Formula  Space group  Case  Functional  Static dielectric constant
tetragonal CsNaOsO$_4$  I-4  (100)-plane biaxial strain: -1.5%  GGA-PBEsol  4.8